Calculated properties

When Ru2Rh2Co3 [No. 8] is calculated with DFT-PBEsol, the net moment is 0.79 μB per atom.
We ran DFT-r2SCAN on Ti2Co3Ir3 [No. 166] and found that its density of states within about 0.4 eV of the Fermi level is 0.987 states/eV per atom, its shear modulus (Hill average) is 152.0 GPa, its Young's modulus (Hill average) is 385.1 GPa, its elastic constant C11 is 523.0 GPa, its elastic constant C12 is 171.7 GPa and its elastic constant C13 is 138.2 GPa.